Computed values

Formula  System  Functional  Remark  d_F-Mo (new bond, product) [Å]  d_Ti-O (new bond, product) [Å]
clean α-MoO3(010)  ligand transfer O* + TiF4 → O-TiF3* + F*, which hands F to a top Mo atom (originally bonded to 6 O), 1.29 nm² cell  r2SCAN+rVV10  the slab may be too thin  1.89  1.89